Computed values

Calculations on one He atom in glassy GeS₂ (at rest in the lowest-energy site of one cell, centered 3.29 Å from the nearest atom of the pristine glass, shortest contact He–S 3.29 Å) with r2SCAN+rVV10 (remark: a learned potential made the glass) yield a net Bader charge of the helium atom of -0.01 e, a maximum atomic displacement of the glass of 0.03 Å and a glass deformation energy E_def of 0.00 eV.
Calculations on one He atom in Si₃₆N₂₂C₂₈H₅₄ model of a-SiCN:H at 39 at% H (TS structure at the bottleneck window of one cell, a ring made up of 12 Si, 5 C and 7 N, centered 1.76 Å from the nearest atom of the guest-free glass, shortest contact r(He···H) = 1.93 Å) with r2SCAN+rVV10 (remark: the glass is a bond-switching model) yield a net Bader charge of the helium atom of -0.03 e, a maximum atomic displacement of the glass of 0.18 Å and a glass deformation energy E_def of 0.07 eV.
Calculations on one He atom in 7 at.% F-doped silica glass (SiOF) modeled as Si₃₆F₈O₆₈ (at rest in the lowest-energy site of one cell, centered 3.01 Å from the nearest atom of the pristine glass, shortest contact He–F 3.01 Å) with r2SCAN+rVV10 (remark: the glass is a bond-switching model) yield a net Bader charge of the helium atom of 0.00 e, a maximum atomic displacement of the glass of 0.01 Å and a glass deformation energy E_def of 0.00 eV.
With r2SCAN+rVV10, we obtain for one He atom in Si₄₀O₄₀N₁₈C₁₀H₁₄ model of amorphous SiOCN with 11 at.% hydrogen (at one cell's bottleneck, in a ring of 11 Si, 2 C, 2 N and 7 O atoms, centred 2.25 Å from the nearest atom of the undisturbed glass, closest contact He to H 2.28 Å, at the transition state) (remark: the glass is a bond-switching model) a net Bader charge of the helium atom of -0.01 e, a maximum atomic displacement of the glass of 0.03 Å and a glass deformation energy E_def of 0.00 eV.